{"compound": "PtLiNaH4", "space_group": "I-4m2", "method": "PW91", "conduction-band effective mass [mₑ]": 0.53}
{"compound": "ordered W0.5Mo0.5Te2", "space_group": "Cm", "method": "rev-vdW-DF2", "remark": "doubtful", "conduction-band effective mass [mₑ]": 0.51}
{"compound": "ordered In0.5Ga0.5Se", "space_group": "P3m1", "system": "2D sheet, 2 layers thick", "method": "LDA", "conduction-band effective mass [mₑ]": 0.13}
{"compound": "ordered Ge1.5Sn1.5N4", "space_group": "Pm", "method": "PBEsol", "conduction-band effective mass [mₑ]": 0.16}
{"compound": "AlScGa4In2O12", "space_group": "P1", "method": "PBE", "conduction-band effective mass [mₑ]": 0.25}
{"compound": "ordered CdS0.2Se0.4Te0.4", "space_group": "Cm", "method": "PBE", "conduction-band effective mass [mₑ]": 0.05}
{"compound": "ordered W0.5Mo0.5SSe", "space_group": "Pm", "system": "2D sheet, 1 ML", "method": "PBE+D3(BJ)", "remark": "doubtful", "conduction-band effective mass [mₑ]": 0.49}
{"compound": "SnSSe", "space_group": "P3m1", "system": "2D sheet, 2 layers thick", "method": "LDA", "conduction-band effective mass [mₑ]": 0.32}
{"compound": "MoRb4Se4", "space_group": "P-43m", "method": "PBE", "conduction-band effective mass [mₑ]": 0.93}
{"compound": "Mg4AsBr4Cl", "space_group": "P-6", "method": "r²SCAN", "conduction-band effective mass [mₑ]": 0.28}
{"compound": "ordered Ba0.5Sr0.5ZrO3", "space_group": "Amm2", "method": "PBEsol", "conduction-band effective mass [mₑ]": 0.58}
{"compound": "WSSe", "space_group": "R3m", "method": "WC", "conduction-band effective mass [mₑ]": 0.53}
{"compound": "ordered GeS0.5Se0.5", "space_group": "Pmc21", "system": "2D sheet, 1 ML", "method": "rVV10", "remark": "doubtful", "conduction-band effective mass [mₑ]": 0.27}
{"compound": "CrSiTe3", "space_group": "R-3", "system": "sheet, 2 layers", "method": "LDA", "conduction-band effective mass [mₑ]": 0.61}
{"compound": "ordered Ga0.5Al0.5Sb0.75As0.25", "space_group": "P3m1", "method": "PBE", "remark": "doubtful: the gap is so narrow that the bands may be inverted", "conduction-band effective mass [mₑ]": 0.14}
{"compound": "Al3InY2Sc3N9", "space_group": "P31m", "method": "PBEsol", "conduction-band effective mass [mₑ]": 0.37}
{"compound": "ordered In0.5Ga0.5S", "space_group": "R3m", "method": "LDA (VWN)", "conduction-band effective mass [mₑ]": 0.13}
{"compound": "InBi2SbTe6", "space_group": "Pm", "system": "2D sheet, 1 ML", "method": "PBE+D3(BJ)", "conduction-band effective mass [mₑ]": 0.25}
{"compound": "ordered GeSb2Se0.5Te3.5", "space_group": "Cm", "method": "rev-vdW-DF2", "remark": "doubtful: the gap is so narrow that the bands may be inverted", "conduction-band effective mass [mₑ]": 0.16}
{"compound": "ordered In0.75Al0.25P", "space_group": "Amm2", "method": "PBEsol", "conduction-band effective mass [mₑ]": 0.10}
{"compound": "Zr2LaNaO6", "space_group": "Imm2", "method": "PBE", "conduction-band effective mass [mₑ]": 0.94}
{"compound": "CdSnO3 (cadmium metastannate)", "space_group": "C2/m", "method": "PBEsol", "conduction-band effective mass [mₑ]": 0.18}
{"compound": "MgBaLi2P2O8", "space_group": "P-3", "method": "PBEsol+D3", "conduction-band effective mass [mₑ]": 0.48}
{"compound": "AlSc2B5N8", "space_group": "Cm", "method": "r²SCAN", "conduction-band effective mass [mₑ]": 0.94}
{"compound": "B2CSe", "space_group": "R3m", "system": "2D sheet, 3 layers thick", "method": "PBE", "remark": "doubtful: the gap is so narrow that the bands may be inverted", "conduction-band effective mass [mₑ]": 1.03}
{"compound": "ordered Sn0.25Ge0.5Si0.25O2", "space_group": "Pm", "method": "BLYP", "conduction-band effective mass [mₑ]": 0.27}
{"compound": "Cd4Mg2SSe5", "space_group": "P3m1", "method": "PBEsol", "conduction-band effective mass [mₑ]": 0.11}
{"compound": "W2S3Se", "space_group": "Pm", "system": "sheet, 2 layers", "method": "r2SCAN+D3(BJ)", "conduction-band effective mass [mₑ]": 0.31}
{"compound": "Y2BiSb3O8Br2", "space_group": "I4mm", "method": "PBEsol", "conduction-band effective mass [mₑ]": 0.24}
{"compound": "ordered Zn0.25Cd0.75Te0.5Se0.5", "space_group": "Cmm2", "method": "LDA", "conduction-band effective mass [mₑ]": 0.05}
{"compound": "WS2", "space_group": "P63/mmc", "method": "PBE+D3(BJ)", "conduction-band effective mass [mₑ]": 0.50}
{"compound": "ordered Zr0.25Hf0.5Ti0.25O2", "space_group": "C222", "method": "LDA+U", "conduction-band effective mass [mₑ]": 0.84}